SrPbSn2O6 (space group R3) by MACE-MPA-0 (machine-learned potential) (remark: doubtful: the cell and its end members may not have kept one structure) => energy of mixing ΔE_mix (reference states: PbSnO3 and SrSnO3, both in space group R-3) 8.096 meV atom⁻¹